| crystal | case | theory | remark | result |
|---|---|---|---|---|
| α-cristobalite SiO2(101) surface with 4.9 single silanol groups per nm² | band of the Si-O stretch of OH bonded to Si (mixed with the bend of OH bonded to Si; motion of the slab's own bonds; 5 modes per cell) at the reacting site before the step O-H* + SiH3(NiPr2) → O-SiH3* + HNiPr2, supercell cross-section 1.6 nm² | r²SCAN+rVV10 | such values missed their lab check in r2SCAN+rVV10 | intensity-weighted centroid of the harmonic frequencies 915 cm-1; harmonic frequency ω of the deuterated analog (D for H) 873 cm-1 |
| β-Si3N4(0001) with 6.0 NH2 and 6.0 NH per nm² | band of the Si-N stretch of NH2 bonded to Si (mixed with the motion of the slab's own bonds; 4 modes per cell) at the reacting site before the step N-H* + SiMe3(NMe2) → N-SiMe2(NMe2)* + CH4, 1.5 nm² cell | PBEsol | such values missed their lab check in r2SCAN+rVV10 | intensity-weighted centroid of the harmonic frequencies 827 cm-1 |
| hydroxylated monoclinic HfO2(-111), with 2.3 terminal OH and 2.3 bridging OH per nm² | band of the antisymmetric C-H stretch of CH3 bonded to C (2 modes per cell) at the reacting site after the step O-H* + Ru(EtCp)(dmpd) → O-Ru(EtCp)* + Hdmpd (dmpd = 2,4-dimethylpentadienyl), 1.3 nm² cell | rev-vdW-DF2 | such values missed their lab check in r2SCAN+rVV10; the product may have lower forms | intensity-weighted centroid of the harmonic frequencies 3002 cm-1 |
| Ru(0001), with a quarter layer of O in hcp hollows (2×2) | band of the torsion of CH3 bonded to N (mixed with the symmetric Ru-N stretch of N bonded to two C and two Ru; motion of the slab's own bonds; one mode per cell) at the reacting site after the step SiMe3(NMe2) → SiMe3* + NMe2*, 1.0 nm² cell | PBEsol | such values missed their lab check in r2SCAN+rVV10; the product may have lower forms | ν̃_harm 388 cm-1 |
| H/Si(100)-(2×1) at 1 ML coverage (one H on each dimerized Si) | band of the umbrella of CH3 bonded to C (2 modes per cell) at the reacting site after the step Si-H* + Hf(MeCp)2Me(OMe) → Si-Hf(MeCp)2(OMe)* + CH4, supercell cross-section 1.2 nm² | r²SCAN+rVV10 | the product may have lower forms | intensity-weighted centroid of the harmonic frequencies 1394 cm-1 |